Computed values

r²SCAN predicts that Ag2 Ca5 Ga1 (I4/mcm) (remark: metallic, and in good metals electrons carry most of the heat) has a B/G ratio of 2.19, a longitudinal wave speed cL of 3.93 km s⁻¹, a transverse acoustic velocity of 2.10 km s⁻¹, a vm of 2.34 km s⁻¹, a characteristic Debye temperature Θ of 226 K and an amorphous limit of the lattice thermal conductivity of 0.48 W/m-K.
r²SCAN predicts that YRuSb2 (P4/nmm) (remark: metallic, and in good metals electrons carry most of the heat) has a B/G ratio of 1.79, a longitudinal wave speed cL of 4.42 km s⁻¹, a transverse acoustic velocity of 2.50 km s⁻¹, a vm of 2.78 km s⁻¹, a characteristic Debye temperature Θ of 291 K and an amorphous limit of the lattice thermal conductivity of 0.65 W/m-K.
r²SCAN predicts that Zr3Ni6Al2 (Im-3m) (remark: metallic, and in good metals electrons carry most of the heat) has a B/G ratio of 1.93, a longitudinal wave speed cL of 6.07 km s⁻¹, a transverse acoustic velocity of 3.36 km s⁻¹, a vm of 3.74 km s⁻¹, a characteristic Debye temperature Θ of 460 K and an amorphous limit of the lattice thermal conductivity of 1.2 W/m-K.
r²SCAN gives Pt7 Rh5 (C2/m) (remark: metallic, and in good metals electrons carry most of the heat) a B/G ratio of 2.42, a longitudinal wave speed cL of 4.61 km s⁻¹, a transverse acoustic velocity of 2.38 km s⁻¹, a vm of 2.67 km s⁻¹, a characteristic Debye temperature Θ of 324 K and an amorphous limit of the lattice thermal conductivity of 0.87 W/m-K.
r²SCAN gives Cu1 Ni3 Y2 (P63/mmc) (remark: metallic, and in good metals electrons carry most of the heat) a B/G ratio of 2.59, a longitudinal wave speed cL of 4.90 km s⁻¹, a transverse acoustic velocity of 2.47 km s⁻¹, a vm of 2.77 km s⁻¹, a characteristic Debye temperature Θ of 331 K and an amorphous limit of the lattice thermal conductivity of 0.88 W/m-K.
r²SCAN predicts that Fe1 Si1 W1 (F-43m) has a B/G ratio of 1.84, a longitudinal wave speed cL of 6.39 km s⁻¹, a transverse acoustic velocity of 3.58 km s⁻¹, a vm of 3.99 km s⁻¹, a characteristic Debye temperature Θ of 493 K and an amorphous limit of the lattice thermal conductivity of 1.3 W/m-K.
r²SCAN predicts that Ag1 Au6 Cu2 (C2/m) (remark: metallic, and in good metals electrons carry most of the heat) has a B/G ratio of 6.88, a longitudinal wave speed cL of 3.30 km s⁻¹, a transverse acoustic velocity of 1.15 km s⁻¹, a vm of 1.31 km s⁻¹, a characteristic Debye temperature Θ of 154 K and an amorphous limit of the lattice thermal conductivity of 0.49 W/m-K.
r²SCAN+rVV10 gives ordered CdSnAs0.5P1.5 (C2) a B/G ratio of 2.19, a longitudinal wave speed cL of 4.54 km s⁻¹, a transverse acoustic velocity of 2.42 km s⁻¹, a vm of 2.70 km s⁻¹, a characteristic Debye temperature Θ of 272 K and an amorphous limit of the lattice thermal conductivity of 0.60 W/m-K.
r²SCAN predicts that Co3 Ru1 Sb12 (R-3) (remark: metallic, and in good metals electrons carry most of the heat) has a B/G ratio of 1.78, a longitudinal wave speed cL of 4.63 km s⁻¹, a transverse acoustic velocity of 2.62 km s⁻¹, a vm of 2.91 km s⁻¹, a characteristic Debye temperature Θ of 302 K and an amorphous limit of the lattice thermal conductivity of 0.66 W/m-K.
r²SCAN+rVV10 gives Ag1 Rb1 Se1 (P63/mmc) a B/G ratio of 1.75, a longitudinal wave speed cL of 3.36 km s⁻¹, a transverse acoustic velocity of 1.91 km s⁻¹, a vm of 2.13 km s⁻¹, a characteristic Debye temperature Θ of 207 K and an amorphous limit of the lattice thermal conductivity of 0.43 W/m-K.
r²SCAN+rVV10 predicts that CsCeSiSe4 (P212121) has a B/G ratio of 1.85, a longitudinal wave speed cL of 2.81 km s⁻¹, a transverse acoustic velocity of 1.58 km s⁻¹, a vm of 1.76 km s⁻¹, a characteristic Debye temperature Θ of 167 K and an amorphous limit of the lattice thermal conductivity of 0.34 W/m-K.
r²SCAN predicts that ordered Sn0.875Ge0.125O2 (Immm) has a B/G ratio of 2.08, a longitudinal wave speed cL of 7.10 km s⁻¹, a transverse acoustic velocity of 3.84 km s⁻¹, a vm of 4.29 km s⁻¹, a characteristic Debye temperature Θ of 562 K and an amorphous limit of the lattice thermal conductivity of 1.6 W/m-K.